Computed values

Calculations on AgSbSe [Pnma, No. 62] with PET-MAD-S 1.6 (machine-learned potential) yield an orientation-averaged phonon thermal conductivity at 300 K of 0.443 W/m·K and an average κL at 300 K (isotopically pure) of 0.443 W/m·K.
Calculations on Hf₂W₃Mn [R3̄m, No. 166] (with the lattice vectors of Hf₂Cr₃Mn) with r2SCAN meta-GGA yield a DOS near EF (about ±0.2 eV) of 0.536 states/eV per atom.